GGA-PBEsol run on NbRh₂Al₃, (110) surface slab, with a thickness of about 8 Å, orientation given in the ordered crystal's own axes finished: density of states within about 0.2 eV of the Fermi energy = 0.638 states/eV per atom
GGA-PBEsol run on PtAgBi₂ (P3̄m1) finished: density of states within about 0.2 eV of the Fermi energy = 0.356 states/eV per atom, average electron speed at the Fermi level = 7.703 10⁵ m/s, shear modulus (VRH average) = 24.32 GPa, E_Hill = 66.77 GPa, elastic tensor component C11 = 118.0 GPa, elastic tensor component C12 = 81.92 GPa
GGA-PBEsol run on WRh₂Co, (100) surface slab, thickness ≈ 8 Å, indexed as {0001} in the underlying hexagonal cell, Cu substituted for the outermost Co finished: density of states within about 0.2 eV of the Fermi energy = 0.806 states/eV per atom
GGA-PBEsol run on CaFePN (P4/nmm), (100) slab, slab thickness = 3.6 Å finished: density of states within about 0.2 eV of the Fermi energy = 0.609 states/eV per atom, spin polarization P close to the Fermi level = -44.73 %, maximum local spin moment = 1.560 μB
HSE run on Pt4Pd3 (Immm), (010) surface, 5.9 Å film finished: density of states within about 0.2 eV of the Fermi energy = 1.187 states/eV per atom
HSE run on YPd₂ZnGa₂ (P3̄m1), (112̄0) slab, slab thickness = 6.4 Å (remark: doubtful) finished: density of states within about 0.2 eV of the Fermi energy = 0.424 states/eV per atom
rVV10 run on NbNiTe₅ (Cmcm), atomically thin sheet, 1 monolayer finished: density of states within about 0.2 eV of the Fermi energy = 0.342 states/eV per atom
r²SCAN run on W₅Mo (C2/m) finished: density of states within about 0.2 eV of the Fermi energy = 0.432 states/eV per atom
HSEsol run on AuAg₄In (P3m1), (112̄0) slab, slab thickness = 7.4 Å finished: density of states within about 0.2 eV of the Fermi energy = 0.277 states/eV per atom
HSEsol run on BaCu₂Al (P6₃/mmc), (101̄0) slab, slab thickness = 7.4 Å finished: density of states within about 0.2 eV of the Fermi energy = 0.446 states/eV per atom
TM run on Ba₃O₂ (I4₁md) finished: density of states within about 0.2 eV of the Fermi energy = 0.428 states/eV per atom
r2SCAN+SOC run on perovskite rubidium copper trifluoride (I4/mcm), (100) slab, slab thickness = 5.9 Å finished: density of states within about 0.2 eV of the Fermi energy = 0.221 states/eV per atom
HSE run on WRu₅Al₄ (P4/mmm), (101) slab, slab thickness = 11.7 Å finished: density of states within about 0.2 eV of the Fermi energy = 0.397 states/eV per atom
HSE run on PdZn₈ (I4/mmm) finished: density of states within about 0.2 eV of the Fermi energy = 0.176 states/eV per atom
GGA-PBEsol run on SrPd₄In₆ (I4̄2m), (100) slab, slab thickness = 10.5 Å finished: density of states within about 0.2 eV of the Fermi energy = 0.575 states/eV per atom
HSE run on Ba₂Ag (P3̄m1) finished: density of states within about 0.2 eV of the Fermi energy = 0.961 states/eV per atom
GGA-PBEsol run on BaMn₂PAs (I4mm), (100) slab, slab thickness = 7.6 Å finished: density of states within about 0.2 eV of the Fermi energy = 0.777 states/eV per atom, spin polarization P close to the Fermi level = -40.98 %, maximum local spin moment = 2.660 μB
GGA-PBEsol run on YNi₂Al₂ (I4/mmm), (100) slab, slab thickness = 8.1 Å finished: density of states within about 0.2 eV of the Fermi energy = 0.709 states/eV per atom
GGA-PBEsol run on NbAuAl (I4mm) finished: density of states within about 0.2 eV of the Fermi energy = 0.581 states/eV per atom, average electron speed at the Fermi level = 3.712 10⁵ m/s, shear modulus (VRH average) = 63.19 GPa, E_Hill = 168.6 GPa, elastic tensor component C11 = 240.6 GPa, elastic tensor component C12 = 129.1 GPa
GGA-PBEsol run on PtPd₂Ni₄ (R3m), (112̄0) slab, slab thickness = 6.6 Å finished: density of states within about 0.2 eV of the Fermi energy = 1.633 states/eV per atom, spin polarization P close to the Fermi level = -68.59 %, maximum local spin moment = 0.894 μB
TM run on LaCuAuGe2 (I-4m2) finished: density of states within about 0.2 eV of the Fermi energy = 0.269 states/eV per atom
GGA-PBEsol run on lanthanum diantimonide (P4/nmm), (100) slab, slab thickness = 13.6 Å finished: density of states within about 0.2 eV of the Fermi energy = 0.477 states/eV per atom
GGA-PBEsol run on Sc2Pd3Al (P-3m1), (10-10) surface, 11.7 Å film finished: density of states within about 0.2 eV of the Fermi energy = 0.644 states/eV per atom
r²SCAN run on ordered Ba₀.₅Sr₀.₅Au₂, (100) surface slab, approximately 7 Å in thickness, {11-20}-oriented in the parent hexagonal frame, nickel in place of the outermost gold finished: density of states within about 0.2 eV of the Fermi energy = 0.655 states/eV per atom, spin polarization P close to the Fermi level = -43.74 %, maximum local spin moment = 0.747 μB